Q: What does r2SCAN+rVV10 give for C19H14O4 (P-1)?
A: The nearest neighbours (C–H) is 1.08 Å, the nearest neighbours (C–O) is 1.22 Å and the nearest neighbours (C–C) is 1.38 Å.

Task: estimate the r²SCAN result for Hf3ZrN (Pm-3m, no. 221).
Answer: plasma frequency 4.30 eV, rms Fermi velocity 3.99 ×10⁵ m/s and resistivity times mean free path 11.3 ×10⁻¹⁶ Ω m²